First-principles data

Compound & System & Functional & Remark & Ionization energy [eV] \\
\hline
AlIn4GaTe3Se3 & sheet, -1.5% biaxial strain in its plane & HSE06@PBE & doubtful & 5.93 \\
MnBr2 & sheet, on the lattice of MnCl2 & r²SCAN & - & 6.22 \\
Bi$_2$Se$_3$ (bismuth selenide) & 2D sheet & r²SCAN & - & 6.20 \\
In4TeSeS2 & sheet, +2% uniaxial strain in its plane, at right angles to a shortest lattice vector, other dimensions held & PBEsol & doubtful & 5.83 \\
GeBiSbSe4 & sheet & PBE & - & 5.55 \\
GaS & sheet & rSCAN & - & 6.55 \\
BiSbSeTe$_2$ & 2D sheet & rSCAN & doubtful & 5.42 \\
In$_3$GaSe$_4$ (indium gallium selenide) & 2D sheet, ε$_{biax}$ = +2% in plane & PBEsol & doubtful & 5.83 \\
WTe$_2$ (tungsten telluride) & 2D sheet & PBE & - & 4.70 \\
aluminium trichloride & two-dimensional structure, -2% biaxial strain in its plane & PBEsol & - & 7.74 \\
ZnSnBr$_6$ (zinc tin bromide) & 2D sheet & r²SCAN & - & 7.43 \\
NaGaI$_4$ (sodium gallium iodide) & 2D sheet & RPBE & - & 6.21 \\
HfSn$_2$Se$_6$ (hafnium tin selenide) & 2D sheet, ε$_{biax}$ = -0.75% in plane & revPBE & - & 5.57 \\
GeBi$_2$Te$_4$ & 2D sheet, ε$_{biax}$ = +2% in plane & HSE06 & doubtful & 5.64 \\
GeSc$_2$Se$_4$ & 2D sheet, ε$_{biax}$ = +0.75% in plane & vdW-DF-C09 & doubtful & 5.06 \\
PtTe$_2$ (platinum telluride) & 2D sheet & PBEsol & - & 4.76 \\
Ge$_2$PBr & 2D sheet & optB88-vdW & - & 5.63 \\
BiInBr6 & sheet, +1.2% biaxial strain in its plane & PBE & - & 7.12 \\
BiSbGa2Te6 & sheet & PBE & doubtful & 4.95 \\
SnO (tin oxide) & 2D sheet, +2.4% uniaxial strain along the shortest lattice vector & r²SCAN & - & 5.66 \\
W$_2$MoS$_6$ (tungsten molybdenum sulfide) & 2D sheet, +1.2% uniaxial strain along the shortest lattice vector & PBEsol & - & 5.84 \\
ZrSnS$_4$ (zirconium tin sulfide) & 2D sheet & rVV10 & - & 6.68 \\
GaTe (gallium telluride) & 2D sheet & HSE06 & - & 5.74 \\
InS (indium sulfide) & 2D sheet & HSE06@PBE & - & 6.18 \\
GeS & sheet, +1.5% uniaxial strain along a shortest lattice vector & PBE+D3 & - & 5.10 \\
VReS₄ & 2D form & PBE+SOC & - & 5.62 \\
Zr$_2$SnPtSe$_8$ (zirconium tin platinum selenide) & 2D sheet, lattice fixed to that of Zr$_2$SnPtS$_8$ & PBE & - & 5.20 \\
CuI & sheet & PBEsol & - & 4.80 \\
Hf$_2$Sn$_2$TeS$_3$Se$_4$ & 2D sheet, ε$_{biax}$ = +1% in plane & PBEsol & - & 5.95 \\
HfSnS$_2$Se$_2$ & 2D sheet, uniaxially strained in-plane by +3%, normal to a shortest lattice vector, remaining dimensions unchanged & HSE06 & doubtful & 6.30 \\
HfZrS$_3$Se & 2D sheet & r²SCAN & - & 6.23 \\
Ga$_3$N$_3$H$_2$ & 2D sheet & HSE06@PBE & doubtful & 2.72 \\